Calculated properties

r²SCAN on HSE06 geometries gives Ti on Si's site next to a vacancy of N in β-Si3N4 in P63/m (charge -2, spin 1/2, on the N site with 3 Si at a mean 1.74 Å, about Cs symmetry, nucleus: N with 2 Si at 1.67 to 1.68 Å and 1 Ti at 2.00 Å, 2.0 Å from the atom with the most spin) a ¹⁴N quadrupole coupling constant e²qQ/h of 1.29 MHz and a site spin magnetisation (Voronoi-cell integration) of 0.016 electrons.